When CaNi7O12 [Im-3] is calculated with DFT-HSE06, the theoretical single-spin-channel band gap is 3.07 eV.
When Au2MgBa5 [#140] is calculated with DFT-r2SCAN, the net spin moment is 0.0 μB/atom.
When ZnRhSr6 [#38] is calculated with DFT-r2SCAN, the rhodium electric field gradient (Vzz) is 6.03 ×10²¹ V/m², the EFG asymmetry parameter η at the Rh site is 0.37, the zinc electric field gradient (Vzz) is -6.79 ×10²¹ V/m², the EFG asymmetry parameter η at the Zn site is 0.86, the magnitude of CQ(Zn) is 20.0 MHz and the highest Zn NQR frequency is 5.42 MHz.
When AgBF5 [#85] is calculated with DFT-r2SCAN, the mean atoms-in-molecules (AIM) basin volume for Ag is 15.1 Å³, the mean atoms-in-molecules (AIM) basin volume for B is 1.0 Å³ and the mean atoms-in-molecules (AIM) basin volume for F is 14.5 Å³.
When C26H20B2F8N8Pd [#2] is calculated with r2SCAN+rVV10, the nitrogen 2p occupation number per atom is 3.1, the VBM-referenced center of mass of the occupied N 2p partial DOS is -5.30 eV, the hydrogen 1s occupation number per atom is 0.7, the VBM-referenced center of mass of the occupied H 1s partial DOS is -5.77 eV, the fluorine 2p occupation number per atom is 5.6 and the VBM-referenced center of mass of the occupied F 2p partial DOS is -3.95 eV.
When CuPd4Ba2Ge3 [#115] is calculated with DFT-r2SCAN, the plasma frequency ωp is 4.32 eV, the rms band velocity at the Fermi level is 5.40 ×10⁵ m/s, the ρ0 × λ is 14.6 ×10⁻¹⁶ Ω m², the ωp,min is 2.93 eV, the highest plasma frequency ωp in any direction is 4.86 eV and the electrical resistivity times electron mean free path (ρ·λ) for transport along the best axis is 11.4 ×10⁻¹⁶ Ω m².
We ran DFT-r2SCAN on Li2Pt2Zn3Al [P-4m2] and found that its reflectance (λ = 450 nm) is 56 %, its reflectance (λ = 550 nm) is 84 %, its reflectance (λ = 633 nm) is 87 % and its reflectance (λ = 650 nm) is 87 %.
When Pd8Ca3Sb [#160] is calculated with DFT-r2SCAN, the plasma frequency ωp is 2.86 eV, the rms band velocity at the Fermi level is 3.20 ×10⁵ m/s, the ρ0 × λ is 20.4 ×10⁻¹⁶ Ω m², the ωp,min is 2.43 eV, the highest plasma frequency ωp in any direction is 3.05 eV and the electrical resistivity times electron mean free path (ρ·λ) for transport along the best axis is 17.8 ×10⁻¹⁶ Ω m².
When MnCa2Br6 [#162] is calculated with r2SCAN+U+rVV10, the E(VB) − E(VB−1) in the spin channel of the valence-band maximum is 0.00 eV.
When AgBaB9O15 [#161] is calculated with r2SCAN shifted to the HSE06 gap, the long-wavelength refractive index is 1.56, the optical dielectric constant is 2.42, the optical constant n at 589 nm is 1.57, the long-wavelength birefringence is 0.002, the birefringence at a wavelength of 589 nm is 0.001 and the Abbe number Vd is 77.
When SmPrCs2Se4 [#10] is calculated with r2SCAN+rVV10, the formation energy is -2.0 eV atom⁻¹.
We ran DFT-r2SCAN on Mg2Au4Sn [C2/m] and found that its interband ε2 at 3 eV is 6.7 and its interband ε2 at 5 eV is 3.7.
We ran DFT-r2SCAN on lithium orthogermanate (Li4GeO4) [#63] and found that its germanium electric field gradient (Vzz) is 3.12 ×10²¹ V/m², its EFG asymmetry parameter η at the Ge site is 0.78, its magnitude of CQ(Ge) is 14.8 MHz and its highest Ge NQR frequency is 2.34 MHz.
We ran DFT-r2SCAN on Ta4AlSe8 [#216] and found that its unscreened intraband plasma energy is 1.29 eV, its lowest bulk plasmon energy is 20.61 eV, its αs (opaque sample) is 69 %, its daylight transmission at 10 nm thickness is 47 % and its average imaginary part of the interband relative permittivity (800–2500 nm) is 3.7.
We ran r2SCAN shifted to the HSE06 gap on barium orthogermanate (Ba2GeO4) [#11] and found that its long-wavelength refractive index is 1.79, its optical dielectric constant is 3.22, its optical constant n at 589 nm is 1.82, its long-wavelength birefringence is 0.043, its birefringence at a wavelength of 589 nm is 0.045 and its Abbe number Vd is 45. Experiment gives Ba2GeO4 (orthorhombic, Pnma) a refractive index of 1.83 (at 589 nm, least principal value).
When Ca2Au3AlGe4 [P-4m2] is calculated with DFT-r2SCAN, the Ca 3d partial density of states at the Fermi level per eV per Ca atom is 0.15, the Au 5d partial density of states at the Fermi level per eV per Au atom is 0.093, the Al 3p partial density of states at the Fermi level per eV per Al atom is 0.053, the Ge 4s partial density of states at the Fermi level per eV per Ge atom is 0.055 and the Ge 4p partial density of states at the Fermi level per eV per Ge atom is 0.30.